First-principles data

Formula, Theory, Minimum bond length from adsorbed-species carbon to surface tungsten [angstrom], Minimum bond length from adsorbed-species nitrogen to surface tungsten [angstrom], Longest carbon-nitrogen bond length in the adsorbate [angstrom], d(N–N) in the adsorbate [angstrom]
CH3N(CH)NH2 on the (110) surface of tungsten, rev-vdW-DF2, 2.14, 2.20, 1.49, 1.46